Computed values

A Ge$_{\mathrm{Al}}$ center in Al3 Hf3 Rh2 in P-62m, #189 (1/9 substitution) was studied in hybrid DFT (HSE06), where its DOS within ~0.4 eV of E$_F$ equals 0.341 states/eV per atom.
Within DFT-PBEsol, a S$_{\mathrm{Te}}$ center in Ag1 Au1 Te1 in C2/m, #12 (doped with 12.5% sulfur) is found to have a DOS within ~0.4 eV of E$_F$ of 0.212 states/eV per atom.
A Na$_{\mathrm{Sn}}$ center in Sn1 Ti3 in Pm-3m, #221 (1/8 substitution) was studied in DFT (r2SCAN), where its DOS within ~0.4 eV of E$_F$ equals 1.274 states/eV per atom.
An As$_{\mathrm{Se}}$ center (next to 1 Hf and 2 Ti) in a sheet of Hf2 Se10 Ti2 V1 (doped with 10% arsenic) was studied in hybrid DFT (HSE06), where its DOS within ~0.4 eV of E$_F$ equals 0.139 states/eV per atom, its spin polarization P close to the Fermi level equals 8.73 %, its net μ$_{spin}$ per cell equals 1.516 Bohr magnetons and its maximum site-projected spin moment equals 1.809 Bohr magnetons.
Within DFT (r2SCAN), a neutral Al vacancy (site 2 of 2) in Co2NiCuAl4 in Amm2 (32-atom cell) is found to have a DOS within ~0.4 eV of E$_F$ of 0.528 states/eV per atom.
Nb substituting for Zr (next to 6 P) in Zr4P3S in R-3m (1 in 16) was studied in r2SCAN+SOC (remark: doubtful: the cells may differ in a second way, such as a distortion that only some of them made, so their differences needn't come from the stated change), where its DOS within ~0.4 eV of E$_F$ equals 0.414 states/eV per atom.
Mo4 Sn1 V1 in Cmmm, #65 was studied in AM05, where its DOS within ~0.4 eV of E$_F$ equals 0.934 states/eV per atom.
Sb6 Sc1 Y5 in C2/m, #12 was studied in BEEF-vdW, where its DOS within ~0.4 eV of E$_F$ equals 0.159 states/eV per atom.
A neutral O interstitial in Cs2TaBr6 in Fm-3m (36-atom cell) was studied in DFT (r2SCAN), where its DOS within ~0.4 eV of E$_F$ equals 0.603 states/eV per atom.
Within r2SCAN+D3(BJ), a neutral O$_{\mathrm{i}}$ center in O8 Ti1 V1 W2 in Imm2, #44 (periodic cell with 36 atoms) is found to have a DOS within ~0.4 eV of E$_F$ of 0.311 states/eV per atom, a spin polarization P close to the Fermi level of 13.36 %, a net μ$_{spin}$ per cell of 6.607 Bohr magnetons and a maximum site-projected spin moment of 1.659 Bohr magnetons.
Pd3Pb2Te2 in Pmmn was studied in optPBE-vdW, where its DOS within ~0.4 eV of E$_F$ equals 0.330 states/eV per atom.
A Ga$_{\mathrm{Ge}}$ center in Ge2 N1 Sc2 V2 in I4/mmm, #139 (1/10 substitution) was studied in r2SCAN+D3(BJ)-ATM (remark: doubtful: the cells may differ in a second way, such as a distortion that only some of them made, so their differences needn't come from the stated change), where its DOS within ~0.4 eV of E$_F$ equals 0.730 states/eV per atom.